r2SCAN+rVV10 predicts that As3SbTe6 in No. 8 has a cell volume per atom of 30 Å³ per atom.

r2SCAN+rVV10 predicts that a (110)-oriented surface of zincblende HgSe has a surface energy per unit area of 0.3 J/m2.

r2SCAN meta-GGA gives a (110)-oriented surface of CoNiAl2 intermetallic in No. 123 an electron work function of 4.9 eV.

When AsNaS2 (P21/c) is measured, the density is 2.86 g/cm³ (monoclinic, directly measured density). r2SCAN+rVV10 gives AsNaS2 in No. 14 a volumetric mass density of 2.96 g/cm³, an energy above the lowest-energy combination of other phases of -43 meV atom⁻¹ and a cohesive energy Ec of 3.30 eV per atom.

PBE0 gives F48K8Li8Pb7Rh in No. 5 a cell volume per atom of 17 Å³ per atom.

In experiments on NV (Fm-3m), the formation enthalpy is -52 kcal/mol (298 K). r2SCAN meta-GGA gives rocksalt NV (non-spin-polarized) an E_form of -1.2 eV per atom.

HSE06 hybrid DFT gives Zn4TeSe3 in I-42m a computed band gap of 2.3 eV.

r2SCAN meta-GGA gives the B interstitial in barium zirconium oxide (Ba3Zr2O7) in No. 139 (remark: with one O atom pushed out of its site) an interstitial boron binding energy of -3.25 eV and a relaxation volume of one B interstitial of 17.3 Å3.

r2SCAN meta-GGA predicts that cesium bismuth oxide (Cs2Bi2O5) in No. 74 has a cell volume per atom of 19 Å³ per atom.

HSE06 hybrid DFT predicts that thallium zirconium telluride (Tl2ZrTe3) in No. 11 has a computed band gap of 0.2 eV.

r2SCAN+rVV10 gives LaPS in No. 62 a net magnetic moment μ of 0.0 μB per atom.

r2SCAN+rVV10 gives RhSn intermetallic in No. 198 (non-spin-polarized) an E_form of -0.5 eV per atom.

r2SCAN meta-GGA gives terbium copper tin germanide (Tb3Cu4Sn2Ge2) in No. 71 a cell volume per atom of 19 Å³ per atom.

RPA, on RPBE's structures gives a (001)-oriented surface of V3Rh2 intermetallic in No. 139 an E_ads(H) from the RPA of -0.25 eV, a ΔE_ads of CO at the RPA level of -1.22 eV and a RPA relative adsorption energy Ead(H) − Ead(CO) of 0.96 eV.

r2SCAN+rVV10 predicts that a (310)-oriented surface of Li6Ba2Mg intermetallic in No. 12 has an electron work function of 2.8 eV.

r2SCAN meta-GGA gives strontium scandium indium oxide (Sr16Sc15InO40) in No. 8 a cell volume per atom of 15 Å³ per atom.